| formula | method | work of separation (WoS) [J m⁻²] | shortest interatomic distance across the interface [Å] | interface dipole Δ [eV] |
|---|---|---|---|---|
| Fm-3m KF(100) on Fm-3m Rb2PbCl6(100) | r2SCAN+rVV10 | 0.198 | 2.72 | -0.220 |